Calculated properties

We ran optB88-vdW//rev-vdW-DF2 on Rh(CH2CHCH2)(CO)2(ads) → Rh(CO)2(ads) + CH2CHCH2(ads) on RhAl(110) (Al/Rh termination, Al precoverage 15.8 nm⁻²) (1.01 nm² surface supercell) (remark: the same calculation in rev-vdW-DF2 missed its lab check on clean surfaces' barriers; the surface itself rearranges; DFT didn't follow the whole path; the saddle is mainly another motion than the bond's breaking; it binds differently on the clean surface) and found that its energy of the transition state less that on the clean surface, both relative to the gas is 0.42 eV.

When the dissociation of adsorbed Si2Cl6 into adsorbed SiCl2SiCl3 and Cl on the Co-covered, Si-terminated CoSi2(111) surface (5.4 Co nm⁻²) (1.12 nm² surface supercell) is calculated with optB88-vdW//rev-vdW-DF2 (remark: the same calculation in rev-vdW-DF2 missed its lab check on clean surfaces' barriers; the saddle is mainly another motion than the bond's breaking; it binds differently on the clean surface), the energy of the transition state less that on the clean surface, both relative to the gas is -1.41 eV.

When the reaction Ni(iPr-amd)2* → Ni(CH3CH(CH3)NC(CH3)NC(CH3)CH3)(iPr-amd)* + H* on Al/Ni-terminated NiAl(110) precovered with 3.0 C2H5 per nm² (1.64 nm² cell, iPr-amd: N,N'-diisopropylacetamidinate) is calculated with rev-vdW-DF2 (remark: this method missed its lab check on clean surfaces' barriers; the clean surface was searched harder than the layer; it binds differently on the clean surface), the energy of the transition state less that on the clean surface, both relative to the gas is 0.70 eV.

When the reaction HCOOH* → HCOO* + H* on Mo(321) precovered with 1.2 C6H6 per nm² (1.67 nm² cell) is calculated with RPBE//rev-vdW-DF2 (remark: the clean surface's cell may differ in width), the energy of the transition state less that on the clean surface, both relative to the gas is -0.16 eV.

When the reaction Rh(acac)(cod)* → Rh(cod)* + acac* on Rh(111) precovered with 7.6 O per nm² (1.57 nm² cell, acac: acetylacetonate, cod: 1,5-cyclooctadiene) is calculated with rev-vdW-DF2 (remark: this method missed its lab check on clean surfaces' barriers; the layer has a lower arrangement that the search missed; the layer rearranges into a higher form than its reference, and a lower one may exist; the search may have missed a lower arrangement of the layer; the clean surface's value is doubtful), the energy of the transition state less that on the clean surface, both relative to the gas is 1.64 eV.

We ran r2SCAN+rVV10//rev-vdW-DF2 on the reaction Si3H8* + F* → SiH3SiH2SiH2* + HF* on Si-terminated MnP-type RhSi(011) (axes b < a < c) precovered with 10.1 F per nm² (1.58 nm² cell) (remark: the same calculation in rev-vdW-DF2 missed its lab check on clean surfaces' barriers; the layer has a lower arrangement that the search missed; the surface itself rearranges; the layer rearranges into a lower form than its reference; may include a further rebuilding of the surface; only an estimate, as no saddle converged; it binds differently on the clean surface; the clean surface's value is doubtful) and found that its energy of the transition state less that on the clean surface, both relative to the gas is 1.82 eV.

We ran r2SCAN+rVV10//rev-vdW-DF2 on SiH3N(CH3)2(ads) → N(CH3)2(ads) + SiH3(ads) on NbSi2(10-12) (Si termination, Si precoverage 13.7 nm⁻²) (1.53 nm² surface supercell) (remark: the same calculation in rev-vdW-DF2 missed its lab check on clean surfaces' barriers; the layer has a lower arrangement that the search missed; the surface itself rearranges; it binds differently on the clean surface) and found that its energy of the transition state less that on the clean surface, both relative to the gas is 0.89 eV.

When the reaction Ir(C2H4)2(acac)* + O* → Ir(CH3C(O)CC(CH3)O)(C2H4)2* + OH* on Ir(111) precovered with 7.4 O per nm² (1.61 nm² cell, acac: acetylacetonate) is calculated with RPBE//rev-vdW-DF2 (remark: the clean surface's cell may differ in width), the energy of the transition state less that on the clean surface, both relative to the gas is 1.99 eV.

When the elementary step HI_ad → H_ad + I_ad on the Ru(0001) surface in the presence of 2.0 coadsorbed CH2CHCHCH2 per nm² (1.02 nm² surface supercell) is calculated with r2SCAN+rVV10//rev-vdW-DF2 (remark: the same calculation in rev-vdW-DF2 missed its lab check on clean surfaces' barriers; the clean surface's value is doubtful), the energy of the transition state less that on the clean surface, both relative to the gas is 0.21 eV.

We ran RPBE//rev-vdW-DF2 on the reaction Cu(hfac)(cod)* → Cu(hfac)* + cod* on Al-terminated θ-CuAl2(001) precovered with 3.8 CH3 per nm² (1.83 nm² cell, cod: 1,5-cyclooctadiene, hfac: hexafluoroacetylacetonate) (remark: the saddle has no imaginary mode on a rigid slab; the surface itself rearranges; the search may have missed a lower arrangement of the layer; the clean surface's value is doubtful; further bonds break past the saddle) and found that its energy of the transition state less that on the clean surface, both relative to the gas is 0.76 eV.

We ran r2SCAN+rVV10//rev-vdW-DF2 on SiH2I2* scission to SiHI2* + H* on Si-terminated PtSi (011) (axis convention b < a < c) precovered by 6.3 I nm⁻² (1.58 nm² surface supercell) (remark: the same calculation in rev-vdW-DF2 missed its lab check on clean surfaces' barriers; it binds differently on the clean surface) and found that its energy of the transition state less that on the clean surface, both relative to the gas is 1.76 eV.

We ran optB88-vdW//rev-vdW-DF2 on the reaction TaBr5* + H* → TaBr4* + HBr* on Al-terminated Al3Ta(110) precovered with 17.2 H per nm² (1.4 nm² surface supercell) (remark: the same calculation in rev-vdW-DF2 missed its lab check on clean surfaces' barriers; the barrier may be too high, as the path starts above the reactants' lowest state; the layer rearranges into a higher form than its reference, and a lower one may exist; close to its periodic image, so may depend on the cell's size; the search may have missed a lower arrangement of the layer; may include a further rebuilding of the surface; the path's real top is probably higher; only an estimate, as no saddle converged; the clean surface's value is doubtful) and found that its energy of the transition state less that on the clean surface, both relative to the gas is 3.77 eV.

When the dissociation of adsorbed IrF6 into adsorbed IrF5 and F on CH3-precovered Al/Ir-terminated IrAl(110) (6.8 CH3/nm²) (1.02 nm² surface supercell) is calculated with optB88-vdW//rev-vdW-DF2 (remark: the same calculation in rev-vdW-DF2 missed its lab check on clean surfaces' barriers; the saddle has no imaginary mode on a rigid slab; it binds differently on the clean surface), the energy of the transition state less that on the clean surface, both relative to the gas is 0.60 eV.

When Ru(CO)4(ads) → Ru(CO)3(ads) + CO(ads) on RuAl(100) (Al termination, Al precoverage 14.9 nm⁻²) (1.07 nm² surface supercell) is calculated with optB88-vdW//rev-vdW-DF2 (remark: the same calculation in rev-vdW-DF2 missed its lab check on clean surfaces' barriers; the layer is metastable; the clean surface's value is doubtful), the energy of the transition state less that on the clean surface, both relative to the gas is -0.11 eV.

When the elementary step SiH3N(CH3)2* → SiH2N(CH3)2* + H* on the Ni/Si-terminated NiSi(111) surface precovered by 0.6 iPr-dad nm⁻² (1.54 nm² cell, iPr-dad: 1,4-diisopropyl-1,4-diazabutadiene) is calculated with rev-vdW-DF2 (remark: this method missed its lab check on clean surfaces' barriers; the clean surface's value is doubtful; the clean surface's cell may differ in width; it binds differently on the clean surface), the energy of the transition state less that on the clean surface, both relative to the gas is -0.08 eV.

We ran r2SCAN+rVV10//rev-vdW-DF2 on the reaction TaBr5* → TaBr4* + Br* on Si-terminated TaSi2(10-12) precovered with 6.5 I per nm² (1.53 nm² cell) (remark: the same calculation in rev-vdW-DF2 missed its lab check on clean surfaces' barriers; the surface itself rearranges; the layer rearranges into a higher form than its reference, and a lower one may exist; the search may have missed a lower arrangement of the layer; the clean surface was searched harder than the layer; only an estimate, as no saddle converged; it binds differently on the clean surface) and found that its energy of the transition state less that on the clean surface, both relative to the gas is 2.82 eV.

We ran optB88-vdW//rev-vdW-DF2 on the reaction Si3H8* + Cl* → SiH3SiH2SiH2* + HCl* on Si-terminated NiSi2(111) precovered with 8.7 Cl per nm² (1.15 nm² surface supercell) (remark: the same calculation in rev-vdW-DF2 missed its lab check on clean surfaces' barriers; the barrier may be too high, as the path starts above the reactants' lowest state; the surface itself rearranges; the layer rearranges into a higher form than its reference, and a lower one may exist; only an estimate, as no saddle converged) and found that its energy of the transition state less that on the clean surface, both relative to the gas is 2.44 eV.

When the reaction Sc(MeCp)3* → Sc(MeCp)2* + (MeCp)* on Al/Sc-terminated Al3Sc(111) precovered with 6.9 CH3 per nm² (2.03 nm² surface supercell) is calculated with r2SCAN+rVV10//rev-vdW-DF2 (remark: the same calculation in rev-vdW-DF2 missed its lab check on clean surfaces' barriers; only an estimate, as no saddle converged; it binds differently on the clean surface; the clean surface's value is doubtful), the energy of the transition state less that on the clean surface, both relative to the gas is 2.22 eV.

We ran RPBE//rev-vdW-DF2 on the reaction SiCl4* → SiCl3* + Cl* on Ru/Si-terminated CsCl-type RuSi(110) precovered with 6.2 CO per nm² (0.97 nm² cell) (remark: DFT didn't follow the whole path; the clean surface's value is doubtful) and found that its energy of the transition state less that on the clean surface, both relative to the gas is 1.03 eV.

We ran optB88-vdW//rev-vdW-DF2 on the reaction SiCl4* → SiCl3* + Cl* on Si-terminated tetragonal WSi2(112) precovered with 8.0 Cl per nm² (1.24 nm² cell) (remark: the same calculation in rev-vdW-DF2 missed its lab check on clean surfaces' barriers; the layer has a lower arrangement that the search missed; the barrier may be too high, as the path starts above the reactants' lowest state; the surface itself rearranges; the layer rearranges into a higher form than its reference, and a lower one may exist; may include a further rebuilding of the surface; the clean surface's value is doubtful; it binds differently on the clean surface) and found that its energy of the transition state less that on the clean surface, both relative to the gas is 2.63 eV.

When the reaction Co(iPr-amd)2* → Co(CH3CH(CH3)NC(CH3)NC(CH3)CH3)(iPr-amd)* + H* on Co/Si-terminated CoSi(100) precovered with 3.8 I per nm² (1.56 nm² cell, iPr-amd: N,N'-diisopropylacetamidinate) is calculated with rev-vdW-DF2 (remark: this method missed its lab check on clean surfaces' barriers; the program warned about an electronic state; the search may have missed a lower arrangement of the layer; it binds differently on the clean surface), the energy of the transition state less that on the clean surface, both relative to the gas is 2.39 eV.

When the reaction AlH(CH3)2* → AlH(CH3)* + CH3* on Al-terminated Al3Ti(110) precovered with 3.6 CH3CH(CH3)O per nm² (1.4 nm² surface supercell) is calculated with r2SCAN+rVV10//rev-vdW-DF2 (remark: the same calculation in rev-vdW-DF2 missed its lab check on clean surfaces' barriers; the layer rearranges into a higher form than its reference, and a lower one may exist; only an estimate, as no saddle converged; the clean surface's value is doubtful), the energy of the transition state less that on the clean surface, both relative to the gas is 0.54 eV.

When the reaction Ti(N(CH3)2)3(Cp)* → Ti(N(CH3)2)3* + (Cp)* on Si-terminated C54-TiSi2(111) precovered with 17.6 Ti per nm² (1.82 nm² cell) is calculated with RPBE//rev-vdW-DF2 (remark: the program warned about an electronic state; it binds differently on the clean surface), the energy of the transition state less that on the clean surface, both relative to the gas is -2.75 eV.

We ran r2SCAN+rVV10//rev-vdW-DF2 on the reaction H2* + Cl* → HCl* + H* on Si-terminated Mo3Si(110) precovered with 8.9 Cl per nm² (1.35 nm² cell) (remark: the same calculation in rev-vdW-DF2 missed its lab check on clean surfaces' barriers; the layer rearranges into a higher form than its reference, and a lower one may exist; the barrier may be too low, as DFT didn't follow the whole path; it binds differently on the clean surface) and found that its energy of the transition state less that on the clean surface, both relative to the gas is 1.32 eV.

When the reaction SiH3N(CH3)2* → SiH2N(CH3)2* + H* on Si-terminated tetragonal MoSi2(112) precovered with 3.6 (Cp) per nm² (1.65 nm² surface supercell) is calculated with optB88-vdW//rev-vdW-DF2 (remark: the same calculation in rev-vdW-DF2 missed its lab check on clean surfaces' barriers; the layer rearranges into a higher form than its reference, and a lower one may exist; the search may have missed a lower arrangement of the layer; it binds differently on the clean surface; the clean surface's cell may differ in width), the energy of the transition state less that on the clean surface, both relative to the gas is 1.51 eV.